crystal	space group	system	functional	remark	result
Al1 Co2 Ir1 Ti2	No. 38	biaxially strained by +1.5% in the (100) plane	PBEsol	-	density of states within about 0.2 eV of the Fermi level 0.750 states/eV per atom; energy relative to the unstrained cell 3.810 meV/atom; mean in-plane stress, positive in tension 3.324 GPa
Pt1 S2 Se2 Zr1	-	atomically thin sheet, in-plane uniaxial ε = +0.75%, ⊥ shortest lattice translation	revPBE	doubtful	electron affinity 4.7 eV
titanium diselenide (TiSe<sub>2</sub>)	-	atomically thin sheet	rev-vdW-DF2	-	density of states within about 0.2 eV of the Fermi level 0.307 states/eV per atom
C1 N1 Ti4	No. 119	-1% strain applied along the [100] axis	LDA	-	volume 12 Å³/atom
Li1 Mn1 S2	No. 166	biaxially strained by -2.25% in the (10-10) plane	WC	not the ground state	density of states within about 0.2 eV of the Fermi level 0.462 states/eV per atom; mean Fermi velocity 3.173 10⁵ m/s; spin polarisation near the Fermi level 69.12 %; largest spin moment on one atom 3.645 μB
In4 O12 Si3	No. 220	with the lattice vectors of Bi<sub>4</sub>Si<sub>3</sub>O<sub>12</sub>	PBEsol	-	mean distance to the nearest neighbour 1.759 Å; mean distance from the In site to its 3 nearest neighbours 2.109 Å
Ni3Cu7Sn3	P63	-	PBE	-	lattice constant a 7.249 Å; lattice constant c 7.915 Å
Ag1 Ba2 In1 O4	No. 123	-	PW91	-	theoretical smallest direct gap 1.492 eV